First-principles data

Q: What does DFT-LDA give for PtCu$_2$Al$_4$ in Cmmm?
A: The density of states within about 0.2 eV of the Fermi level is 0.182 states/eV per atom.

Task: estimate the DFT (PBEsol) result for FeCu$_2$Al$_4$ in I4/mmm.
Answer: density of states within about 0.2 eV of the Fermi level 0.468 states/eV per atom, shear modulus (Hill average) 75.37 GPa, Young's modulus (Hill average) 189.4 GPa, elastic constant C11 243.1 GPa, elastic constant C12 49.86 GPa and elastic constant C13 89.96 GPa

Task: estimate the HSEsol result for B2PSb in R3m (+4.5% biaxial strain in the (0001) plane, other dimensions held).
Answer: calculated band gap 1.1 eV

Task: estimate the HSE06 hybrid DFT result for MgAg$_2$SiSe$_4$ in Pmn2$_1$.
Answer: calculated band gap 1.9 eV

Q: What does r2SCAN meta-GGA give for Zr$_5$VAu$_2$ in P$\bar{4}$m2 (remark: not the ground state)?
A: The density of states within about 0.4 eV of the Fermi level is 0.772 states/eV per atom, the spin polarisation near the Fermi level is -6.67 %, the highest zone-centre vibration of the computed cell is 248.0 cm⁻¹, the largest spin moment on one atom is 2.352 μB and the energy of mixing from V3Au and Zr3Au in the Pm-3n structure is 6.805 meV/atom.

Task: estimate the DFT (PBEsol) result for PbMgSeTe in R3m.
Answer: hole mass (harmonic mean over directions) 0.274 m_e, shear modulus (Hill average) 26.29 GPa, Young's modulus (Hill average) 67.53 GPa, elastic constant C11 83.88 GPa and elastic constant C12 32.81 GPa

Q: What does DFT (PBEsol) give for BaTiO$_3$ in Amm2 (+1.12% shear strain between [100] and [001])?
A: The static permittivity is 67.
Experiment gives unstrained BaTiO3 (orthorhombic perovskite, Amm2) a static permittivity of 800 (213 to 268 K, approximate, below 100 MHz).

Task: estimate the HSE06 hybrid DFT result for TiGeN$_2$O in Cc.
Answer: volume 15 Å³ per atom

Q: What does PBEsol+DMFT give for W$_3$VCN in Imm2 (+3% biaxial strain in the (010) plane, other dimensions held)?
A: The largest lasting moment of a d shell in the paramagnet is 0.205 μB, the largest instantaneous moment of a d shell is 1.825 μB and the mass enhancement of the quasiparticles is 1.136.

Q: What does r2SCAN meta-GGA give for zinc-blende ZnS in F-43m (+0.8% biaxial strain in the (110) plane)?
A: The density is 4.093 g/cm³, the mean distance to the nearest neighbour is 2.338 Å, the shortest distance from S to its first shell of neighbours is 2.338 Å, the longest distance from S to its first shell of neighbours is 2.345 Å and the strain normal to the (110) plane is -0.572 %.
In the lab, unstrained ZnS (β, F-43m) shows a density of 4.09 g/cm³ (300 K).

Task: estimate the AM05 result for Na$_4$BaSb$_2$ in R$\bar{3}$m.
Answer: calculated smallest direct gap 0.798 eV

Task: estimate the HSE06 hybrid DFT result for ZrWCoSi$_2$ in I$\bar{4}$m2 (-1.5% biaxial strain in the (110) plane).
Answer: density of states within about 0.2 eV of the Fermi level 0.339 states/eV per atom, spin polarisation near the Fermi level 4.12 %, largest spin moment on one atom 1.968 μB, energy relative to the unstrained cell 8.830 meV/atom and mean in-plane stress, positive in tension -6.296 GPa